Simulation summary

Formula, Case, Theory, Remark, Result
"stepped Si(001)-(2×1) (rebonded SB steps, otherwise clean)", "reaction BH2* → BH* + H* (decomposition of an adsorbed fragment; the group's H moves to a surface Si atom that is three or more bonds from its site, and its B atom bonds to a surface Si atom that is two bonds from its site) at two neighbouring rebonded atoms at a step's foot (Si-BH2 and Si-H), 4.73 nm² cell", r2SCAN+rVV10, "a bare dimer is flat rather than buckled in some state; its electronic state is in doubt; the steps were kept buckled, though a level form with spins is lower in some methods; the surface rearranged as it relaxed", length of the new H-Si bond in the product 1.49 Å; length of the new B-Si bond in the product 2.01 Å
corundum (alumina), "pair made of C replacing Al and Ca replacing Al, charge +1, spin 1/2, about C1 symmetry, nucleus: O with 4 Al at 1.87 to 2.04 Å, 2.74 Å from the atom with the most spin", HSE06, "a lower, rearranged state exists", net p spin on the atom (in its PAW sphere) 0.026 electrons
reaction HfCpCl3* + SiI3* → HfCpCl2* + SiClI3* on Si-terminated HfSi(210) (axes b < c < a), -, RPBE//rev-vdW-DF2, this method puts whole depositions too far uphill; an adsorbate has partly split; a pose with a barely broken bond is lower, reaction energy (each species adsorbed separately) 0.52 eV
intergranular diffusion of P along the Σ5 (001) twist grain boundary of fcc Rh, -, PBEsol, the same calculation in r2SCAN missed its lab check, "activation energy including any defect formation (along [310]) 1.28 eV; activation energy in the easiest direction minus the bulk's -1.23 eV; activation energy in the easiest direction minus the bulk's, plus the segregation energy -2.42 eV"
restructured clean m-ZrO2(001) after substituting 2 Cl for each of 5.6 O atoms per nm², "reaction O(surface) + 2 HCl(g) → 2 Cl(surface) + H2O(g), 1.07 nm² cell", RPBE//r2SCAN+rVV10, "not checked against measurements; a rebuilt layer, which a real surface needn't reach", mean reaction energy (from zero up to this coverage) -0.69 eV; mean reaction energy (from 2.8 per nm² up to this coverage) -0.33 eV
a-Na2Si2O5, "reaction Na-O + H2 → Na-H + H-O of one molecule with one Na-O bond, at one 2.41 Å bond picked for a low transition state, with the attacked Na bonded to 4 O, and the leaving O to 1 Si and 4 Na at angles of 76°, 89°, 112° and 137° to the bond", rev-vdW-DF2 on r2SCAN+rVV10 geometries, "barely checked against measurements; a learned potential made the glass; other bonds change too; probably about 0.2 eV too low, to judge by coupled cluster on molecules; the search is unsure in glasses with a metal", transition-state energy (relative to the free gas and the empty glass) 1.54 eV
Ru(0001) surface with a (2×2) overlayer of O in hcp hollows at 0.25 ML coverage, "band of the antisymmetric C-H stretch of CH3 bonded to N (the higher in wavenumber of 2 such; one mode per cell) at the reacting site after the step SiMe3(NMe2) → SiMe3* + NMe2*, 1.0 nm² cell", r2SCAN+rVV10, such values missed their lab check in r2SCAN+rVV10; the product may have lower forms, harmonic wavenumber 3087 cm-1; anharmonic wavenumber (Morse estimate) 2955 cm-1; harmonic wavenumber with D in place of H 2287 cm-1
an adatom of Pt on free-standing monolayer 1T-ZrSe2, -, rev-vdW-DF2, not checked against measurements, binding energy of the free neutral atom to the sheet (positive if bound) 5.02 eV
anatase TiO2 with 1 Bi for Ti and 1 Ta for Ti in 16 formula units, "lowest arrangement found, stress-free, space group P1, the ideal anatase cell's axes a ≤ b", LDA, "not checked against measurements; the cell is polar, so this may be a frozen ferroelectric's response; includes local shifts around the defects", ionic polarization from formal charges 4.5 μC/cm²
GaN (gallium nitride), "pair made of P replacing N and an interstitial H atom, net spin 1 μB at charge 0 and 0 μB at charge -1, in a metastable form at charge 0", HSE06, one charge is never the lowest (negative U), mass-weighted displacement ΔQ between the charge states (0/-1) 1.84 amu^½ Å; largest displacement of an atom between the charge states (0/-1) 0.20 Å
amorphous indium gallium zinc oxide with an atomic ratio of In:Ga:Zn = 4:2:3, "Zn atom (bonded to 5 O; 3.15 Å from the defect) at an O vacancy holding one H (charge -1; as H on metal; the missing O was bonded to 3 In and 1 Zn; nearest metals In at 2.0 Å, In at 2.0 Å, Zn at 2.3 Å, In at 2.7 Å and Zn at 3.2 Å)", HSE06 on r2SCAN geometries, "such values missed their lab check; a learned potential made the glass; it may ionize in a larger cell; metals trap two of the electrons, and in HSE06 such forms are almost never as stable as charge +1; the sign means little, as η is near 1", quadrupole coupling C_Q of ⁶⁷Zn -14.2 MHz
amorphous oxide of In and Ga in the atomic ratio 1:5, "Ga atom (neighbours O at 1.94, 1.94, 1.97, 2.00 and 2.26 Å; H at 1.65 Å; nearest metal Ga at 2.89 Å; 1.65 Å from the defect) at interstitial H (charge -1; as H on metal; nearest metals Ga at 1.6 Å, Ga at 1.7 Å, Ga at 2.7 Å, Ga at 3.1 Å and Ga at 3.1 Å)", r2SCAN, "such values missed their lab check; a learned potential made the glass; usually not the lowest form at this charge; the sign means little, as η is near 1", quadrupole coupling C_Q of ⁷¹Ga 10.0 MHz; field-gradient asymmetry η 0.89
amorphous indium gallium zinc oxide with an atomic ratio of In:Ga:Zn = 2:1:3, "O atom (bonded to 2 In and 2 Zn; 3.83 Å from the defect) at an O vacancy holding one H (charge -1; as H on metal; the missing O was bonded to 2 In and 2 Zn; nearest metals Zn at 1.5 Å, In at 1.7 Å, Zn at 2.1 Å, In at 2.5 Å and In at 3.5 Å)", r2SCAN, "not checked against measurements; a learned potential made the glass; it may ionize in a larger cell; metals trap two of the electrons, and in HSE06 such forms are almost never as stable as charge +1; without the cell's charged background, about 0.2 eV higher per unit of positive charge; with the core hole its sign may differ", initial-state O 1s binding-energy shift (relative to its element's mean in the defect-free film) 0.57 eV; initial-state O 1s binding-energy shift (relative to the same atom without the defect) -0.26 eV
the gas-phase protolysis MoCp2Cl2 + N2H4 → Mo(NH2NH)CpCl2 + CpH, -, PW6B95-D3(BJ)//ωB97X-D3(BJ), the same calculation in ωB97M-V missed its lab check on activation energies; a far lower saddle may exist, "activation enthalpy at 298 K (from separated reactants, singlet path) 85.8 kJ/mol"
"monoclinic HfO2(-111), bare", "reaction AlMe2(OiPr) → AlMe(OiPr)* + Me* (dissociative adsorption), 1.31 nm² cell", r2SCAN+rVV10, -, Al-O distance at the transition state (a bond that the reaction forms) 1.77 Å; C-Hf distance at the transition state (a bond that the reaction forms) 2.38 Å; Al-C distance at the transition state (a bond that the reaction breaks) 2.39 Å
(101)-oriented α-cristobalite SiO2 with 4.9 single surface silanol groups per square nanometer, "etch step (*O)3SiF + HF(g) → (*O)2SiF2 + *OH (HF breaking the Si-O back bond; biaxially strained by -4%), 1.50 nm² cell", RPBE//r2SCAN+rVV10, r2SCAN+rVV10 missed its lab check on barriers, activation barrier (from the adsorbed state) 1.73 eV; transition-state energy (relative to the separated reactants) 1.36 eV; reverse barrier 0.74 eV